Ca5Re6O24 [C2] was studied in r2SCAN meta-GGA (remark: the magnetic order is undecided), where its net moment equals 0.11 μB per atom.
pyrochlore TlTaO3 was studied in DFT (PBEsol), where its net moment equals 0.00 μB per atom.
Within r²SCAN+rVV10, Pt2AgAu3 [Cmcm] is found to have a net moment of 0.00 μB per atom.
AgCo3GeO8 [R-3m] was studied in r2SCAN meta-GGA (remark: the magnetic order is undecided), where its net moment equals 0.15 μB per atom.
Within r2SCAN meta-GGA, Hf4NbC4N [Imm2] is found to have a net moment of 0.00 μB per atom.
Within r²SCAN+rVV10, Cd3Te2Cl2 [C2/c] is found to have a net moment of 0.00 μB per atom.
Within r2SCAN meta-GGA, Ti2B2C [R-3m] is found to have a net moment of 0.00 μB per atom.
Ra2GeO4 [Cmce] was studied in r2SCAN meta-GGA, where its net moment equals 0.00 μB per atom.
Within r2SCAN meta-GGA, TaW3B4 [Imm2] is found to have a net moment of 0.00 μB per atom.
Pd3ThS4 [Pm-3n] was studied in r2SCAN meta-GGA, where its net moment equals 0.00 μB per atom.
BaMg4Te5 [P213] was studied in r²SCAN+rVV10, where its net moment equals 0.00 μB per atom.
Within r2SCAN meta-GGA, AlHfTe2 [P-3m1] is found to have a net moment of 0.00 μB per atom.
Within r²SCAN+rVV10, Cd2SCl2 [P-3m1] is found to have a net moment of 0.00 μB per atom.
Within HSEsol, In18RuMoReO36 [P3] (remark: the magnetic order is undecided) is found to have a net moment of 0.05 μB per atom.
Within r2SCAN meta-GGA, Hf2C [R-3m] is found to have a net moment of 0.00 μB per atom.
Within r2SCAN meta-GGA, Sr3LaH9 [P3m1] is found to have a net moment of 0.00 μB per atom.
Ba8Ti6O19(O2) [P4/nmm] was studied in r²SCAN+U+rVV10, where its net moment equals 0.00 μB per atom.
Ta3Ir4Ga [P2/m] was studied in r2SCAN meta-GGA, where its net moment equals 0.00 μB per atom.
Within r2SCAN meta-GGA, Ti2Ta3W2N8 [P63/mmc] (remark: the magnetic order is undecided) is found to have a net moment of 0.00 μB per atom.
Ba2Fe2SiO7 [P21] was studied in r²SCAN+U, where its net moment equals 0.00 μB per atom.
Within r²SCAN+rVV10, Ba3GeO [R-3c] is found to have a net moment of 0.00 μB per atom.
Within DFT (PBEsol), BaZrP2 [R-3m] is found to have a net moment of 0.00 μB per atom.
Within r2SCAN meta-GGA, GeV2O7 [P-421m] is found to have a net moment of 0.00 μB per atom.
ordered In0.5Al0.5S [I4/mcm] was studied in r²SCAN+rVV10, where its net moment equals 0.00 μB per atom.